SCAN run on LaPdGa2Si (I4mm) (remark: doubtful: it includes the strain energy of another functional's geometry) finished: heat of formation = -0.83 eV per atom
DFT-PBEsol run on Ni7 V2 (#12) (remark: doubtful: it relaxed to a cell whose proportions differ from the given one's by over 8%) finished: heat of formation = -0.11 eV per atom